Simulation summary

When V_O near the interfaces of a Hf0.5Zr0.5O2/SiO2 bilayer on Si(001) (2.2 Å into the amorphous SiO2 from interface 1, the upper (001) face of Si against SiO2, at a site bonded to 2 Si) is calculated with hybrid DFT (HSE06) (remark: one site in one model; one charge is only metastable; not converged with the cell's size; this method missed its lab check; includes rebonding), the vertical charge transition level above the Si VBM (charge +1 → 0) is 1.45 eV, the E_rel (q: +1 → 0, after the vertical transition) is 2.32 eV and the configuration coordinate displacement ΔQ for the +1/0 transition is 19.1 amu^½ Å.
We ran PBEsol (partly with r²SCAN force constants) + T-matrix and Boltzmann transport on an antimony-for-germanium substitution in rutile germanium dioxide (space group #136) (charge +1, no free-carrier scattering, 1e20 defects/cm³) (remark: the same calculation in r2SCAN missed its lab check on dopants that give free carriers) and found that its avg. phonon-defect scattering rate (ΔM only, f = 1.5 THz) is 0.10 ns⁻¹, its avg. phonon-defect scattering rate (ΔM only, f = 2 THz) is 0.36 ns⁻¹, its avg. phonon-defect scattering rate (ΔM only, f = 3 THz) is 3.2 ns⁻¹, its avg. phonon-defect scattering rate (ΔM only, f = 4 THz) is 27 ns⁻¹, its avg. phonon-defect scattering rate (ΔM only, f = 6 THz) is 23 ns⁻¹ and its avg. phonon-defect scattering rate (ΔM only, f = 8 THz) is 13 ns⁻¹.
When the reaction TaBr5* + SiI3* → TaBr4* + SiBrI3* on Si-terminated TaSi2(10-12) is calculated with r²SCAN+rVV10//rev-vdW-DF2 (remark: this method puts whole depositions too far uphill), the surface reaction energy ΔE, each adsorbate in its own cell is 0.61 eV.
We ran a collision-limit estimate on CCSD(T)//PBE0-D3(BJ) on the gas-phase reaction SnCl3(NHtBu) → SnCl3 + NHtBu (remark: not checked against measurements) and found that its upper-bound log10 k(p→∞) at 200 °C, with k in s⁻¹ is -12.1, its upper-bound log10 k(p→∞) at 300 °C, with k in s⁻¹ is -6.5 and its upper-bound log10 k(p→∞) at 400 °C, with k in s⁻¹ is -2.5.